Simulation summary

Crystal  Space group  Method  Calculated E_gap [eV]
MgTaMoO6  P42nm  DFT-HSE06  1.79